When the Σ25 (430)[001] symmetric tilt grain boundary in bcc Nb is calculated with r2SCAN + Landauer transport (remark: this method missed its lab check), the RA product is 0.473 fΩ m², the ⟨R⟩, average electron reflection probability is 47.1 % and the area-normalized Landauer conductance is 0.9955 ×10¹⁵ S/m².
We ran PBEsol + SOC + Landauer transport on the (20-23)[1-210] symmetric tilt grain boundary in hcp Hf (remark: the same calculation in r2SCAN missed its lab check) and found that its RA product is 2.26 fΩ m², its ⟨R⟩, average electron reflection probability is 55.0 % and its area-normalized Landauer conductance is 0.2432 ×10¹⁵ S/m².